DFT results

ωB97X-D3(BJ) predicts that gaseous GeMe2(iPr) (name: isopropyldimethylgermanium) has a Hirshfeld charge q(Ge) of 0.27 e, a stockholder (Hirshfeld) charge on each methyl ligand of -0.10 e, a Hirshfeld charge of the iPr ligand of -0.08 e, a Hirshfeld spin density on Ge of 0.73, an unpaired spin population on each methyl ligand from Hirshfeld analysis of 0.08 and a Hirshfeld spin population on the isopropyl ligand of 0.10. r2SCAN on HSE06 geometries gives interstitial O in monoclinic ZrO2 (P21/c) (charge +1, spin 1/2, about C1 symmetry, nucleus: Zr with 8 O at 2.10 to 2.30 Å, 2.19 Å from the atom with the most spin) (remark: this charge is never the stable one) a Voronoi atomic spin population ρ of -0.013 electrons. r2SCAN+rVV10 gives a rearranged form of amorphous HfO2 with F, after replacing 5.0 O per nm² by 2 F each (1.20 nm² cell) (remark: a rebuilt layer, which a real surface needn't reach; from a provisional projection; one patch of a glass that a learned potential made) an initial average ICOHP of the back bonds to fluorine and oxygen left intact by the modification, for surface hafnium that binds 1 of the introduced fluorine atoms of -4.25 eV and a mean back-bond ICOHP after the modification step for surface hafnium bearing 1 added F (intact bonds to fluorine and oxygen only) of -4.44 eV. HSE06 predicts that γ′-Pt3Al (r2SCAN lattice parameters and atomic positions) (remark: the lattice has imaginary phonons at 295 K in one or more functionals) has a ballistic-limit conductance per cross-sectional area, current crossing the (001) plane of 0.737 ×10¹⁵ S/m², a ballistic-limit conductance per cross-sectional area, current crossing the (110) plane of 0.718 ×10¹⁵ S/m² and a ballistic-limit conductance per cross-sectional area, current crossing the (111) plane of 0.736 ×10¹⁵ S/m². r2SCAN-D4//ωB97X-D3(BJ) gives the gas-phase dissociation AlCl2(OtBu) → AlCl(OtBu) + Cl (remark: not checked against measurements) an energy required to break the bond at T = 0 K of 4.95 eV. r2SCAN+rVV10 predicts that a top Sc atom (originally bonded to 5 F) carrying 3 Br (the surface has 3 F fewer) on ScF3(100), fivefold site (1.62 nm² surface cell) (remark: a state may be metastable) has a Bader charge of the Sc atom of 2.15 e, a Σq_Bader over the ligands of -2.04 e, a displacement of the Sc atom away from the surface of 0.09 Å, a shortest scandium–surface bond length of 1.96 Å and a remaining back-bond count of the Sc atom to the surface of 3. r2SCAN-D4//ωB97X-D3(BJ) gives the gas-phase ion-pair formation e⁻ + GaH2(NEtMe) → GaH(NEtMe)⁺ + H⁻ + e⁻ (remark: not checked against measurements) a reaction threshold energy from thermochemistry at 0 K of 9.04 eV. HSE06 predicts that Ti_W with adjacent adsorbed H in monolayer 2H-WS2 without substrate (remark: the same atoms are lower as another defect; not checked against measurements) has a complex binding energy (positive = bound) for neutral defects of 1.71 eV. PBEsol ΔSCF on r2SCAN+rVV10 geometries predicts that a C atom (in C4F5; bonded to 2 F and C; 1.1 Å above the adsorbate-free surface's top heavy atom) of reacted hexafluorobutadiene (split into C4F5 (on Si) and F (on Si)) on Si(100)-(2×1), with one OH and one H on each dimer, and every OH on the same side of the row (coverage 0.85 per nm²) (remark: its lab check passed, but had no case like this; other products may be lower; less sure, as electrons probably drifted into a level that the hole pulls down) has an EB(C 1s) (adsorbate-free surface E_vac = 0, calibrated to one experimental line) of 293.52 eV. r2SCAN gives a Ga atom (bonded to 4 O; 3.57 Å from the defect) at interstitial H (charge +1; as a hydroxyl; nearest metals Ga at 2.3 Å, Ga at 2.4 Å, Zn at 2.4 Å, Ga at 2.7 Å and Ga at 2.8 Å) in a-Ga-Zn-O (cation ratio Ga:Zn = 5:1) (remark: such values missed their lab check; a learned potential made the glass; the sign means little, as η is near 1) a ⁷¹Ga quadrupolar coupling constant C_Q of -13.1 MHz and a ηQ of 0.93. r2SCAN-D4//ωB97X-D3(BJ) gives the splitting of a free SbOCl molecule into neutral SbCl and O fragments (remark: not checked against measurements) an energy required to break the bond at T = 0 K of 4.52 eV. PBEsol predicts that the close-packed ledge of type A, with a fourfold microfacet, on (111)-oriented surfaces of CoSi2 (fluorite structure, unreconstructed, terrace ending in a whole Si-Co-Si layer, one layer high, from the vicinal (223) surface with terraces 15.2 Å wide, third lowest-energy edge termination in PBEsol at midway chemical potentials, whose least coordinated atom is Co with 4 neighbours, with 1 fewer Si atom per period than the crystal and its terraces would have, mean over the Co atoms with 7 neighbours within 2.76 Å) has an outward displacement from the bulk position normal to the vicinal surface of 0.00 Å, a mean bond-length relaxation (d − d_bulk)/d_bulk of -0.6 % and an occupied d-band center relative to the Fermi level of -2.17 eV. LAK ΔSCF on r2SCAN geometries predicts that an In atom (with a share of the trapped electrons; neighbours O at 2.05, 2.20, 2.30 and 2.50 Å; nearest metal In at 2.90 Å; 3.86 Å from the defect) at interstitial H (charge -1; as a hydroxyl; nearest metals In at 2.7 Å, In at 2.9 Å, In at 2.9 Å, In at 3.0 Å and In at 3.2 Å) in In2O3 in the amorphous state (remark: not checked against measurements; a learned potential made the glass; the structure isn't a minimum in HSE06; it may ionize in a larger cell; metals trap two of the electrons, and in HSE06 such forms are almost never as stable as charge +1; includes a lasting rearrangement of the glass; without the cell's charged background, about 0.2 eV higher per unit of positive charge) has an In 3d core-level shift (CLS) from the mean In binding energy in the pristine film of -0.43 eV. RPBE predicts that hcp Ru Σ7 (21-30)[0001] symmetrical tilt grain boundary with H impurity (Γ = 1/0.61 atoms/nm²) (remark: only its sign in r2SCAN was checked against measurements; the host has moments that may be an artifact) has a Rice-Wang ΔW_sep per solute, no solute migration to a better surface site after cleavage (< 0 embrittling) of -0.52 eV. CCSD(T)//ωB97X-D3(BJ) gives the gas-phase dissociative ionization e⁻ + MePO3H2 → CH3PO2OH + H⁺ + 2 e⁻ (parent molecule: methylphosphonic acid) (remark: not checked against measurements) a reaction threshold energy from thermochemistry at 0 K of 18.52 eV. r2SCAN + Kubo-Greenwood on PBEsol geometries gives randomly distributed O interstitials in cubic CoAl (Pm-3m, no. 221) (defect-to-lattice-site ratio 2.8:100, frozen ions, orientationally averaged) (remark: not checked against measurements; the extrapolation to zero broadening is over 20% unsure; the interstitials may not be on their most stable site; another site could change it twofold or more) a residual resistivity ρ0 of 117 μΩ·cm and a ρ_res/c (c = defect concentration) of 41 μΩ cm per % of sites.